Calculated properties

[the study of a defect in DD-RSH-CAM (with r2SCAN+rVV10's lattice and size correction)] ZnInAlSnN4 in Pc, No. 7, N vacancy: depth of the deepest anion vacancy level from the nearest band edge (DD-RSH-CAM) = 0.44 eV